DFT results

With DFT (r2SCAN), we obtain for tetragonal MgPt$_{4}$Si$_{3}$Sr$_{2}$ in P$\bar{4}$m2, no. 115 an imaginary dielectric function ε$_{2}$ (interband only) at 3 eV of 7.8 and an imaginary dielectric function ε$_{2}$ (interband only) at 5 eV of 5.3.
With DFT (r2SCAN), we obtain for V2W6Al in C2/m an imaginary dielectric function ε$_{2}$ (interband only) at 0.5 eV of 84, an imaginary dielectric function ε$_{2}$ (interband only) at 0.75 eV of 50, an imaginary dielectric function ε$_{2}$ (interband only) at 1 eV of 47, an imaginary dielectric function ε$_{2}$ (interband only) at 1.25 eV of 49, an imaginary dielectric function ε$_{2}$ (interband only) at 1.5 eV of 38 and an imaginary dielectric function ε$_{2}$ (interband only) at 2 eV of 30.
With DFT (r2SCAN), we obtain for monoclinic Au$_{3}$Ga$_{2}$Mg$_{2}$ in C2/m, no. 12 an imaginary dielectric function ε$_{2}$ (interband only) at 3 eV of 15 and an imaginary dielectric function ε$_{2}$ (interband only) at 5 eV of 4.0.
With DFT (r2SCAN), we obtain for tetragonal Ga$_{4}$Ir$_{5}$Sc in P4/mmm, no. 123 an imaginary dielectric function ε$_{2}$ (interband only) at 0.5 eV of 46, an imaginary dielectric function ε$_{2}$ (interband only) at 0.75 eV of 38, an imaginary dielectric function ε$_{2}$ (interband only) at 1 eV of 23, an imaginary dielectric function ε$_{2}$ (interband only) at 1.25 eV of 20, an imaginary dielectric function ε$_{2}$ (interband only) at 1.5 eV of 16 and an imaginary dielectric function ε$_{2}$ (interband only) at 2 eV of 13.
With DFT (r2SCAN), we obtain for Ta3SiN in Cmcm an imaginary dielectric function ε$_{2}$ (interband only) at 3 eV of 19 and an imaginary dielectric function ε$_{2}$ (interband only) at 5 eV of 11.
With DFT (r2SCAN), we obtain for monoclinic Ga$_{2}$Pt$_{8}$Ta in C2/m, no. 12 an imaginary dielectric function ε$_{2}$ (interband only) at 3 eV of 20 and an imaginary dielectric function ε$_{2}$ (interband only) at 5 eV of 8.2.
Calculations on Sc8Ag in I4/mmm with DFT (r2SCAN) yield an imaginary dielectric function ε$_{2}$ (interband only) at 3 eV of 8.3 and an imaginary dielectric function ε$_{2}$ (interband only) at 5 eV of 4.0.
With DFT (r2SCAN), we obtain for orthorhombic Ag$_{5}$Ca$_{6}$In in Cmmm, no. 65 an imaginary dielectric function ε$_{2}$ (interband only) at 3 eV of 5.4 and an imaginary dielectric function ε$_{2}$ (interband only) at 5 eV of 3.2.
Calculations on orthorhombic CaGa$_{6}$In in Pmm2, no. 25 with DFT (r2SCAN) yield an imaginary dielectric function ε$_{2}$ (interband only) at 0.5 eV of 118, an imaginary dielectric function ε$_{2}$ (interband only) at 0.75 eV of 89, an imaginary dielectric function ε$_{2}$ (interband only) at 1 eV of 89, an imaginary dielectric function ε$_{2}$ (interband only) at 1.25 eV of 61, an imaginary dielectric function ε$_{2}$ (interband only) at 1.5 eV of 49 and an imaginary dielectric function ε$_{2}$ (interband only) at 2 eV of 32.
Calculations on Pt6In2B in Fm-3m with DFT (r2SCAN) yield an imaginary dielectric function ε$_{2}$ (interband only) at 0.5 eV of 13, an imaginary dielectric function ε$_{2}$ (interband only) at 0.75 eV of 6.1, an imaginary dielectric function ε$_{2}$ (interband only) at 1 eV of 17, an imaginary dielectric function ε$_{2}$ (interband only) at 1.25 eV of 44, an imaginary dielectric function ε$_{2}$ (interband only) at 1.5 eV of 43 and an imaginary dielectric function ε$_{2}$ (interband only) at 2 eV of 27.
Calculations on MoCrGaC in P63mc with DFT (r2SCAN) yield an imaginary dielectric function ε$_{2}$ (interband only) at 3 eV of 17 and an imaginary dielectric function ε$_{2}$ (interband only) at 5 eV of 13.
With DFT (r2SCAN), we obtain for orthorhombic Al$_{4}$IrNiSc$_{2}$ in Amm2, no. 38 an imaginary dielectric function ε$_{2}$ (interband only) at 0.5 eV of 53, an imaginary dielectric function ε$_{2}$ (interband only) at 0.75 eV of 31, an imaginary dielectric function ε$_{2}$ (interband only) at 1 eV of 30, an imaginary dielectric function ε$_{2}$ (interband only) at 1.25 eV of 27, an imaginary dielectric function ε$_{2}$ (interband only) at 1.5 eV of 26 and an imaginary dielectric function ε$_{2}$ (interband only) at 2 eV of 17.
Calculations on orthorhombic La$_{3}$PSe$_{2}$ in Immm, no. 71 with r²SCAN+rVV10 yield an imaginary dielectric function ε$_{2}$ (interband only) at 0.5 eV of 18, an imaginary dielectric function ε$_{2}$ (interband only) at 0.75 eV of 4.8, an imaginary dielectric function ε$_{2}$ (interband only) at 1 eV of 1.7, an imaginary dielectric function ε$_{2}$ (interband only) at 1.25 eV of 0.99, an imaginary dielectric function ε$_{2}$ (interband only) at 1.5 eV of 0.77 and an imaginary dielectric function ε$_{2}$ (interband only) at 2 eV of 1.2.
With DFT (r2SCAN), we obtain for SrCr2P2 in I4/mmm an imaginary dielectric function ε$_{2}$ (interband only) at 3 eV of 9.0 and an imaginary dielectric function ε$_{2}$ (interband only) at 5 eV of 7.5.
Calculations on tetragonal AgAsRhSr in P4/nmm, no. 129 with DFT (r2SCAN) yield an imaginary dielectric function ε$_{2}$ (interband only) at 0.5 eV of 46, an imaginary dielectric function ε$_{2}$ (interband only) at 0.75 eV of 40, an imaginary dielectric function ε$_{2}$ (interband only) at 1 eV of 33, an imaginary dielectric function ε$_{2}$ (interband only) at 1.25 eV of 23, an imaginary dielectric function ε$_{2}$ (interband only) at 1.5 eV of 15 and an imaginary dielectric function ε$_{2}$ (interband only) at 2 eV of 9.3.
Calculations on orthorhombic Ag$_{2}$Al$_{3}$Au$_{8}$ in Cmmm, no. 65 with DFT (r2SCAN) yield an imaginary dielectric function ε$_{2}$ (interband only) at 0.5 eV of 104, an imaginary dielectric function ε$_{2}$ (interband only) at 0.75 eV of 58, an imaginary dielectric function ε$_{2}$ (interband only) at 1 eV of 38, an imaginary dielectric function ε$_{2}$ (interband only) at 1.25 eV of 27, an imaginary dielectric function ε$_{2}$ (interband only) at 1.5 eV of 22 and an imaginary dielectric function ε$_{2}$ (interband only) at 2 eV of 9.4.
Calculations on cubic Al$_{2}$NV$_{3}$ in P4$_{1}$32, no. 213 with DFT (r2SCAN) yield an imaginary dielectric function ε$_{2}$ (interband only) at 3 eV of 15 and an imaginary dielectric function ε$_{2}$ (interband only) at 5 eV of 11.
With DFT (r2SCAN), we obtain for orthorhombic Ga$_{4}$IrY in Pmma, no. 51 an imaginary dielectric function ε$_{2}$ (interband only) at 3 eV of 18 and an imaginary dielectric function ε$_{2}$ (interband only) at 5 eV of 11.
Calculations on hexagonal Al$_{5}$Ba$_{2}$Ca$_{3}$In in P$\bar{6}$m2, no. 187 with DFT (r2SCAN) yield an imaginary dielectric function ε$_{2}$ (interband only) at 3 eV of 10 and an imaginary dielectric function ε$_{2}$ (interband only) at 5 eV of 4.9.
With DFT (r2SCAN), we obtain for monoclinic IrMgSn$_{3}$ in C2/m, no. 12 an imaginary dielectric function ε$_{2}$ (interband only) at 3 eV of 20 and an imaginary dielectric function ε$_{2}$ (interband only) at 5 eV of 7.6.
With DFT (r2SCAN), we obtain for Y5Au2Bi in I4/mcm an imaginary dielectric function ε$_{2}$ (interband only) at 0.5 eV of 45, an imaginary dielectric function ε$_{2}$ (interband only) at 0.75 eV of 43, an imaginary dielectric function ε$_{2}$ (interband only) at 1 eV of 35, an imaginary dielectric function ε$_{2}$ (interband only) at 1.25 eV of 26, an imaginary dielectric function ε$_{2}$ (interband only) at 1.5 eV of 19 and an imaginary dielectric function ε$_{2}$ (interband only) at 2 eV of 12.
With DFT (r2SCAN), we obtain for hexagonal Al$_{2}$EuPd$_{3}$ in P6/mmm, no. 191 an imaginary dielectric function ε$_{2}$ (interband only) at 0.5 eV of 88, an imaginary dielectric function ε$_{2}$ (interband only) at 0.75 eV of 44, an imaginary dielectric function ε$_{2}$ (interband only) at 1 eV of 32, an imaginary dielectric function ε$_{2}$ (interband only) at 1.25 eV of 34, an imaginary dielectric function ε$_{2}$ (interband only) at 1.5 eV of 22 and an imaginary dielectric function ε$_{2}$ (interband only) at 2 eV of 13.
With DFT (r2SCAN), we obtain for Mg2Ni2Ga in Immm an imaginary dielectric function ε$_{2}$ (interband only) at 3 eV of 11 and an imaginary dielectric function ε$_{2}$ (interband only) at 5 eV of 5.5.
With DFT (r2SCAN), we obtain for monoclinic Ag$_{2}$AuZn$_{6}$ in C2/m, no. 12 an imaginary dielectric function ε$_{2}$ (interband only) at 3 eV of 10 and an imaginary dielectric function ε$_{2}$ (interband only) at 5 eV of 3.4.
With DFT (r2SCAN), we obtain for orthorhombic AgPd$_{3}$Sr$_{4}$ in Pmm2, no. 25 an imaginary dielectric function ε$_{2}$ (interband only) at 3 eV of 6.8 and an imaginary dielectric function ε$_{2}$ (interband only) at 5 eV of 3.1.
Calculations on LaMgAgAl in F-43m with DFT (r2SCAN) yield an imaginary dielectric function ε$_{2}$ (interband only) at 3 eV of 12 and an imaginary dielectric function ε$_{2}$ (interband only) at 5 eV of 6.2.
With DFT (r2SCAN), we obtain for tetragonal InPdY$_{2}$ in P4/mmm, no. 123 an imaginary dielectric function ε$_{2}$ (interband only) at 0.5 eV of 27, an imaginary dielectric function ε$_{2}$ (interband only) at 0.75 eV of 35, an imaginary dielectric function ε$_{2}$ (interband only) at 1 eV of 25, an imaginary dielectric function ε$_{2}$ (interband only) at 1.25 eV of 21, an imaginary dielectric function ε$_{2}$ (interband only) at 1.5 eV of 16 and an imaginary dielectric function ε$_{2}$ (interband only) at 2 eV of 16.
With DFT (r2SCAN), we obtain for cubic Cu$_{4}$HfPt in F$\bar{4}$3m, no. 216 an imaginary dielectric function ε$_{2}$ (interband only) at 3 eV of 14 and an imaginary dielectric function ε$_{2}$ (interband only) at 5 eV of 10.
Calculations on rhombohedral CuPd$_{4}$Sb$_{2}$Sr in R$\bar{3}$m, no. 166 with DFT (r2SCAN) yield an imaginary dielectric function ε$_{2}$ (interband only) at 0.5 eV of 49, an imaginary dielectric function ε$_{2}$ (interband only) at 0.75 eV of 34, an imaginary dielectric function ε$_{2}$ (interband only) at 1 eV of 18, an imaginary dielectric function ε$_{2}$ (interband only) at 1.25 eV of 14, an imaginary dielectric function ε$_{2}$ (interband only) at 1.5 eV of 12 and an imaginary dielectric function ε$_{2}$ (interband only) at 2 eV of 16.
With DFT (r2SCAN), we obtain for Nb2Ru3Pd3 in Pmmm an imaginary dielectric function ε$_{2}$ (interband only) at 0.5 eV of 67, an imaginary dielectric function ε$_{2}$ (interband only) at 0.75 eV of 46, an imaginary dielectric function ε$_{2}$ (interband only) at 1 eV of 41, an imaginary dielectric function ε$_{2}$ (interband only) at 1.25 eV of 41, an imaginary dielectric function ε$_{2}$ (interband only) at 1.5 eV of 53 and an imaginary dielectric function ε$_{2}$ (interband only) at 2 eV of 42.
With DFT (r2SCAN), we obtain for tetragonal Ni$_{7}$P$_{2}$Ta in I4/mmm, no. 139 an imaginary dielectric function ε$_{2}$ (interband only) at 3 eV of 17 and an imaginary dielectric function ε$_{2}$ (interband only) at 5 eV of 7.0.
Calculations on orthorhombic HfPt$_{4}$Sc$_{3}$ in Pmmm, no. 47 with DFT (r2SCAN) yield an imaginary dielectric function ε$_{2}$ (interband only) at 0.5 eV of 54, an imaginary dielectric function ε$_{2}$ (interband only) at 0.75 eV of 17, an imaginary dielectric function ε$_{2}$ (interband only) at 1 eV of 11, an imaginary dielectric function ε$_{2}$ (interband only) at 1.25 eV of 9.9, an imaginary dielectric function ε$_{2}$ (interband only) at 1.5 eV of 8.0 and an imaginary dielectric function ε$_{2}$ (interband only) at 2 eV of 6.6.